DFT results

GaInNSb (R3m)
functional: optB88-vdW
minimum optical phonon frequency ω<sub>min</sub> at the Γ point (imaginary modes negative): 53.18 cm⁻¹

Ti<sub>2</sub>PbCaO<sub>6</sub> (I-42m)
functional: MACE-MPA-0 (machine-learned potential)
E<sub>form</sub>: -2.85 eV per atom

Mn<sub>2</sub>Ca<sub>2</sub>N (P4/mmm)
functional: PET-OMat-S (machine-learned potential)
E<sub>form</sub>: -0.11 eV per atom

ZrNi6Si6 (P6/mmm), +0.75% uniaxial strain along [0001]
functional: PET-OMat-S (machine-learned potential)
strain energy: 0.688 meV atom⁻¹
σ (uniaxial, tension positive): 2.503 GPa